DFT results

rock-salt barium oxide [No. 225], +1.5% shear strain between [001] and [110] by DFT-PBEsol => energy relative to the unstrained structure 0.514 meV atom⁻¹, shear component of the stress tensor 0.520 GPa
tetragonal GeO3Zr [No. 99] by DFT (r2SCAN) => optical absorption threshold at 10 per micron 3.696 eV, 589 nm reflectivity 18.44 %, real refractive index (589 nm) 2.505, extinction coefficient k at 589 nm 0.000, real refractive index (193 nm) 2.413, extinction coefficient k at 193 nm 1.784
orthorhombic HfMg4Zr [No. 71] by MACE-MPA-0 (machine-learned potential) => VRH shear modulus G 33.76 GPa, Young's modulus E in the Hill approximation 84.65 GPa, Poisson's ratio (Hill) 0.254, longitudinal wave velocity of the polycrystalline aggregate 4.676 km/s, transverse acoustic velocity vT in polycrystalline form 2.687 km/s, θD from the mean sound velocity 318.4 K
orthorhombic SeSn2Te [No. 31], +2.4% uniaxial strain along [100] by r2SCANh => calculated smallest valence-to-conduction band gap at the same k-point 1.225 eV